Simulation summary

- In7N2P5 (R3m): hybrid DFT (HSE06) calculated band gap 0.00 eV
- Bi4AsPSe3S (Cm): DFT (LDA) (remark: doubtful: it includes the strain energy of another functional's geometry) mixing energy relative to Bi4As2Se3S and Bi4P2Se3S in the Cm structure 3.200 meV/atom
- Ta3TiV2C6 (P4mm): DFT (PBEsol) E_f -0.65 eV per atom
- BaLa2ZrO6 (R3): SevenNet-l3i5 (machine-learned potential) modulus of rigidity (Hill average) 36.92 GPa, Young's modulus (Voigt–Reuss–Hill average) 98.70 GPa, single-crystal elastic constant C11 187.4 GPa, single-crystal elastic constant C12 105.9 GPa, single-crystal elastic constant C13 61.73 GPa, single-crystal elastic constant C33 118.4 GPa
- Sc4As3Te (Cmmm): r²SCAN+SOC calculated band gap 0.00 eV
- ordered Si0.5Ge0.5 (R3), P = 7.5 GPa: GAM DOS within ~0.2 eV of E_F 0.106 states/eV per atom
- CdZnGeS4 (I-4): DFT (LDA) calculated minimum direct band gap 1.843 eV
- TiRhAs (F-43m), [111] axis strained uniaxially by +2%: DFT (LDA) calculated minimum direct band gap 1.618 eV
- Ta2P3 (P-6m2): DFT (r2SCAN) volume per atom 16.9 Å³ per atom
- LaNiRuSn2 (I-4m2): MACE-MPA-0 (machine-learned potential) minimum optical phonon frequency ω_min at the Γ point (imaginary modes negative) 48.83 cm^-1
- BeHgSi2P4 (I-4): DFT (PBEsol) compression modulus 91 GPa
- MnOsAl (P4/nmm), +1% uniaxial strain along [100]: hybrid DFT (HSE06) volume per atom 12.5 Å³ per atom
- LaAlSi (P-6m2), on the lattice of LaAlGe: hybrid DFT (HSE06) minimum optical phonon frequency ω_min at the Γ point (imaginary modes negative) 85.88 cm^-1
- CdHg2Zn3Te6 (Pmm2): PBEsol+D3(BJ) (remark: doubtful: the gap is so narrow that the bands may be inverted) electron band mass 0.03 m₀
- NbNi4Ga (C2/m), -1% biaxial strain in the (010) plane: DFT (r2SCAN) volume per atom 12.1 Å³ per atom
- SrZn2P2 (P-3m1), at 6 GPa: vdW-DF-C09 volume per atom 18.8 Å³ per atom